Computed values

| compound | space group | case | functional | minimum Ag–O interatomic distance in charge state +4 [angstrom] | off-center displacement of Ag (charge state +4) [angstrom] | minimum Ag–O interatomic distance in charge state +3 [angstrom] | off-center displacement of Ag (charge state +3) [angstrom] | minimum Ag–O interatomic distance in charge state +2 [angstrom] | off-center displacement of Ag (charge state +2) [angstrom] |
|---|---|---|---|---|---|---|---|---|---|
| alpha-quartz germanium oxide | P3₁21 | silver at the germanium position | DD-RSH-CAM | 2.08 | 1.98 | 2.19 | 1.89 | 1.96 | 1.73 |